Simulation summary

Compound  Symmetry  Theory  Shear modulus of elasticity [GPa]  Young's modulus of elasticity [GPa]
Ge1 Sc2 Te4  R-3m, no. 166  r2SCAN+rVV10  21  53